Computed values

- the gas-phase dissociative ionization e⁻ + GeCl3(OCH2CF3) → GeCl2(OCH2CF3)⁺ (rearranged) + Cl + 2 e⁻: r2SCAN-D4//ωB97X-D3(BJ) (remark: not checked against measurements) thermochemical threshold Eth(0 K) 11.72 eV
- charge-compensated Sc-doped tetragonal ZrO2 (P42/nmc) with Sc on 6.25% of cation sites and vacancies on 1.56% of O sites, film constrained in plane to the (001) net of the polar phase, biaxially strained by 0%, own lowest-energy orientation, alloy modeled by one Zr30Sc2O63 SQS: HSE06 on r2SCAN+rVV10 geometries (remark: not checked against measurements) shift of the highest occupied level from its position in the polar Pca2_1 film, using anion alignment -0.14 eV, conduction-band-minimum shift from the polar Pca21 film's value, anion-aligned 0.43 eV
- gas-phase dissociative ionization e⁻ + HfEtCl3 → HfCl3 + C2H5⁺ + 2 e⁻: CCSD(T)//ωB97X-D3(BJ) (remark: not checked against measurements) thermochemical threshold Eth(0 K) 11.25 eV
- hydroxylated monoclinic ZrO2(-111), with 4.5 bridging OH per nm², reaction O-H* + Hf(NO3)4 → O-Hf(NO3)3* + HNO3, 1.33 nm² cell, gas at 10 Pa: transition-state theory on optB88-vdW//r2SCAN+rVV10 (remark: r2SCAN+rVV10 missed its lab check on sticking probabilities; a higher saddle may lie on the way; a lower path may exist; includes a rearrangement of the surface; the adsorbed molecule has a nearly broken bond; the saddle may be that of another motion) log10(net TOF / s⁻¹) at 150 °C, without competing reactions -9.6, log10(net TOF / s⁻¹) at 250 °C, without competing reactions -4.1, log10(net TOF / s⁻¹) at 350 °C, without competing reactions -0.5, log10(net TOF / s⁻¹) at 450 °C, without competing reactions 1.9